First-principles data

| crystal | symmetry | functional | result |
|---|---|---|---|
| trigonal MgCdCoO₃ | #156 | MACE-MPA-0 (machine-learned potential) | c44 20.34 GPa |
| trigonal Be₃Zn₃SSe₅ | #156 | PET-OMAD-S (machine-learned potential) | Voigt–Reuss–Hill shear modulus 37.57 GPa; isotropic Young's modulus in the Voigt–Reuss–Hill (VRH) scheme 95.82 GPa; c11 120.8 GPa; c12 48.24 GPa; c13 37.29 GPa; c33 153.4 GPa |